We ran r2SCAN on a neutral missing Sc atom (VSc) in MgScCo<sub>4</sub>B<sub>4</sub> (P4/mmm) (40-atom cell) and found that its average outward relaxation of the first-neighbor shell around the defect is -0.018 Å and its largest displacement of a host atom is 0.064 Å.

We ran rMS-RPBEl on a substitutional Cl impurity at the O site (ClO) in CaOF (C2/m) (1 in 8) (remark: doubtful: it includes the strain energy of another functional's geometry) and found that its ΔE<sub>sub</sub> is 1.57 eV.

We ran MACE-MPA-0 (machine-learned potential) on ZrSn<sub>2</sub>Se<sub>6</sub> (R-3) (remark: doubtful: it includes the strain energy of another functional's geometry) and found that its heat of formation is -0.62 eV/atom.

When the (001) surface of VSn (I4/mmm) (14.8 Å film) is calculated with r2SCAN, the average nearest-neighbor distance is 2.690 Å, the geometric slab thickness excluding atomic radii is 12.05 Å and the smallest interatomic separation is 2.543 Å.